First-principles data

When ordered SrMg0.5Cd0.5Al4 in #71 is calculated with HISS, the volume is 22 Å³ per atom. When AsCuSiTe in #160 is calculated with HSE12+SOC, the density of states within about 0.2 eV of the Fermi level is 0.115 states/eV per atom.